Calculated properties

HSE06 on r²SCAN geometries gives an O atom (bonded to 1 Ga and 2 Zn; 3.36 Å from the defect) at an O vacancy holding two H (charge +2; as one H on metal and a hydroxyl; the missing O was bonded to 2 Ga and 1 Zn; nearest metals Ga at 1.7 Å, Ga at 1.9 Å, In at 4.0 Å, Ga at 4.0 Å and Zn at 4.2 Å) in a-InGaZnO₄ (low density, 5.24 g/cc) (remark: such values missed their lab check; a learned potential made the glass) a quadrupole coupling C_Q of ¹⁷O of 4.29 MHz.